{"compound": "Ba3SrMg2P3Cl3", "space_group": "Cm", "method": "DFT-PBE", "remark": "doubtful: it includes the strain energy of another functional's geometry", "Ba4Mg2P3Cl3–Sr4Mg2P3Cl3 mixing energy (C2/m endmembers as reference) [meV per atom]": -5.551}